Computed values

* CH3CH2I(ads) → C2H5(ads) + I(ads) on Mo(110) at a (CH3)3CN precoverage of 2.9 nm⁻², lateral cell area: 1.75 nm²: rev-vdW-DF2 breaking C-I bond distance at the TS 2.84 Å, modulus of the imaginary harmonic frequency of the transition structure on a rigid slab 172 cm⁻¹, q_ads(TS), net Bader charge -0.46 e, ΔZPE‡ (forward) -0.05 eV
* reaction Ir(hfac)(CO)2* → Ir(hfac)(CO)* + CO* on Ir(100), hfac: hexafluoroacetylacetonate: rev-vdW-DF2 (remark: this method puts whole depositions too far uphill; a bond is so stretched that an adsorbate may be little more than its pieces) ΔE_rxn (species adsorbed separately) -0.83 eV
* Cl occupying the oxygen site in amorphous 5:1:6 In-Ga-Zn oxide, E_F = E_CBM, μ referenced to ½Cl2 and ½O2: DD-PBE0 (remark: a learned potential made the glass; not checked against measurements; the sites that gave a value needn't be typical; some sites trap no further electrons; some of its traps are shallow in r2SCAN, and may ionise in a larger cell) SD of E_form over sites (charge state -1) 0.42 eV
* alpha-Al2O3 [R-3c], Ga on Al's site next to La on Al's site, charge -2: r2SCAN QTAIM charge of a single Al atom 4.1 Å away from the defect centre 2.52 e, QTAIM charge of a single O atom 4.1 Å away from the defect centre -1.64 e
* CCCHCHO(a) → CHCHCC(a) + O(a) on the Rh(100) facet: harmonic transition-state theory on r2SCAN+rVV10//rev-vdW-DF2 (remark: the same calculation in rev-vdW-DF2 missed its lab check on barriers) log10 k_fwd (s⁻¹) at 200 °C -0.1, log10 k_fwd (s⁻¹) at 300 °C 2.1, log10 k_fwd (s⁻¹) at 400 °C 3.7, log10(k_rev/s⁻¹) at 300 °C, per site at unit coverages -0.9
* the gas-phase dissociative ionization e⁻ + Ti(SiH3)(NMe2)3 → Ti(NMe2)3 + SiH3⁺ + 2 e⁻: r2SCAN-D4//ωB97X-D3(BJ) (remark: not checked against measurements) minimum energy thermochemically required for the reaction at 0 K 10.80 eV
* pristine Cu2O(111), F atom (bonded to Cu of the surface) of reacted HF (split into F (on Cu) and H (on O)), surface concentration Γ = 0.81 nm⁻²: r2SCAN ΔSCF on r2SCAN+rVV10 geometries (remark: not checked against measurements; another termination may be more stable; the surface is metastable, as it has a lower form; includes a rearrangement of the slab; other products may be lower) F 1s BE shift (reference: F attached to H in HF vapor) -6.31 eV, initial-state contribution to the fluorine 1s chemical shift from fluorine bonded to hydrogen in HF vapour -1.77 eV, core-hole screening part of the F 1s CLS relative to F bonded to H in an isolated HF molecule -4.54 eV
* hydroxylated hexagonal La2O3(0001), with 10.0 OH per nm², reaction OH* + aniline → NHPh* + H2O (surface group's replacement), 1.20 nm² cell: rev-vdW-DF2//r2SCAN+rVV10 (remark: not checked against measurements; a higher saddle may lie on the way; the barrier may be largely the molecule's release from another site; the product isn't quite the equation's; the saddle covers only part of the step; the saddle may be that of another motion) ΔE_TS with reactants at infinite separation as reference 0.12 eV, barrier for the back reaction of the adsorbed products 0.22 eV
* interstitial F in amorphous InGaZnO4 of low density (4.75 g/cm³), mean over sites: HSE06 (remark: a learned potential made the glass; not checked against measurements; a lower hop is often missed; one hop doesn't show how mobile it is) lowest single-hop migration barrier of F, charge -1 0.84 eV
* In2O3 (cubic, Ia-3) with a substitutional Mo content of 9.5×10²⁰/cm³ (3.12% of In lattice sites), dopants: neutral and periodic, site neighbors: 6 O, lattice: undoped r2SCAN, site symmetry: -3, SOC: off: r2SCAN (remark: not checked against measurements; another form is close in energy, and other methods may prefer it; dopant states pin the Fermi level, so the carrier count is an estimate) VBM energy of the doped crystal relative to the pristine VBM, after alignment at the host cores -0.031 eV, VBM spectral weight 92 %, fraction of the valence band edge state on molybdenum 0.2 %, minority-spin VBM minus majority-spin VBM 0.012 eV, doping-induced conduction band edge shift (aligned at the host cores) 0.063 eV, retained spectral weight at the conduction band minimum (CBM) 93 %
* Co substituting for Al at the coincidence interface of IrAl(110) with O-terminated α-quartz SiO2(0001), one solute atom per 1.27 nm², matched at 10:6 surface cells, rotated by 0°, SiO2 strained by 1.4% and -0.6%: r2SCAN (remark: not checked against measurements; an idealized interface, with no sites tried inside the SiO2; the partner has distorted; the host has moments that may be an artifact) solute segregation energy to the energetically preferred site from a substitutional site in bulk IrAl (negative if bound) 0.50 eV
* clean (-111)-oriented monoclinic HfO2 surface, O atom (bonded to O and 2 Hf of the surface) of adsorbed atomic O, surface concentration Γ = 0.76 nm⁻²: HSE06 ΔSCF on r2SCAN+rVV10 geometries (remark: not checked against measurements; less sure, as electrons probably drifted into a level that the hole pulls down) O 1s binding energy shift relative to O bonded to 2 H in gas-phase H2O -1.94 eV